r2SCAN gives NaNdO2 (I41/amd) a wavenumber of the most intense infrared band of 275 cm⁻¹, an IIR of the strongest band of 1156 km/mol, a total infrared absorption intensity of 2931 km/mol and a highest polar longitudinal optical phonon frequency of 570 cm⁻¹. r²SCAN and HSE06 gives Fe₂Pr₂O₃S₂ (I4/mmm, no. 139) a wavenumber of the most intense infrared band of 356 cm⁻¹, an IIR of the strongest band of 2364 km/mol, a total infrared absorption intensity of 7331 km/mol and a highest polar longitudinal optical phonon frequency of 567 cm⁻¹. r²SCAN+U and HSE06 gives CrZnAgF₆ (P3̄1c, no. 163) a wavenumber of the most intense infrared band of 506 cm⁻¹, an IIR of the strongest band of 776 km/mol, a total infrared absorption intensity of 2127 km/mol and a highest polar longitudinal optical phonon frequency of 592 cm⁻¹. r²SCAN and HSE06 predicts that LiLa2OsO6 (P21/c) has a wavenumber of the most intense infrared band of 359 cm⁻¹, an IIR of the strongest band of 1032 km/mol, a total infrared absorption intensity of 9404 km/mol and a highest polar longitudinal optical phonon frequency of 684 cm⁻¹. r2SCAN gives IrSbTe (P2₁3, no. 198) a wavenumber of the most intense infrared band of 199 cm⁻¹, an IIR of the strongest band of 495 km/mol, a total infrared absorption intensity of 685 km/mol and a highest polar longitudinal optical phonon frequency of 219 cm⁻¹. r2SCAN predicts that zinc-blende BeS (F4̄3m, no. 216) has a wavenumber of the most intense infrared band of 564 cm⁻¹, an IIR of the strongest band of 1156 km/mol, a total infrared absorption intensity of 1156 km/mol and a highest polar longitudinal optical phonon frequency of 674 cm⁻¹. r2SCAN predicts that InPS₄ (I4̄, no. 82) has a wavenumber of the most intense infrared band of 547 cm⁻¹, an IIR of the strongest band of 932 km/mol, a total infrared absorption intensity of 2157 km/mol and a highest polar longitudinal optical phonon frequency of 576 cm⁻¹. r²SCAN and HSE06 gives Zr₄Cu₃SrO₁₂ (Im3̄, no. 204) a wavenumber of the most intense infrared band of 431 cm⁻¹, an IIR of the strongest band of 7451 km/mol, a total infrared absorption intensity of 23315 km/mol and a highest polar longitudinal optical phonon frequency of 705 cm⁻¹. r²SCAN+rVV10 and r²SCAN predicts that CdMg₃Se₄ (P4̄3m, no. 215) has a wavenumber of the most intense infrared band of 279 cm⁻¹, an IIR of the strongest band of 1576 km/mol, a total infrared absorption intensity of 1995 km/mol and a highest polar longitudinal optical phonon frequency of 333 cm⁻¹. r2SCAN predicts that KB₃SeO₇ (P2₁/c, no. 14) has a wavenumber of the most intense infrared band of 1227 cm⁻¹, an IIR of the strongest band of 1801 km/mol, a total infrared absorption intensity of 8916 km/mol and a highest polar longitudinal optical phonon frequency of 1538 cm⁻¹. r2SCAN gives Na₂Mg(SeO₄)₂·2H₂O (P1̄, no. 2) a wavenumber of the most intense infrared band of 3432 cm⁻¹, an IIR of the strongest band of 3945 km/mol, a total infrared absorption intensity of 13858 km/mol and a highest polar longitudinal optical phonon frequency of 3490 cm⁻¹. r²SCAN+U and HSE06 gives Tb₂CoS₂O₁₄Te₂ (P1̄, no. 2) a wavenumber of the most intense infrared band of 1162 cm⁻¹, an IIR of the strongest band of 2283 km/mol, a total infrared absorption intensity of 14199 km/mol and a highest polar longitudinal optical phonon frequency of 1228 cm⁻¹.